extra S atom at an in-layer interstitial site of free-standing ML 2H-MoS2 at 4% tensile biaxial strain | rev-vdW-DF2 (remark: the same atoms are lower as another defect; not checked against measurements) | binding energy of the free neutral atom to the sheet (positive if bound) -0.98 eV
Te adsorbed on free-standing single-layer 2H-WS2 | rev-vdW-DF2 (remark: not checked against measurements) | binding energy of the free neutral atom to the sheet (positive if bound) 1.07 eV